| Crystal | System | Functional | Calculated band gap [eV] | measured |
|---|---|---|---|---|
| NaCl-type MgTe | initially in the B1 phase | B3LYP | 1.57 | MgTe (phase not stated): band gap = 3.49 eV |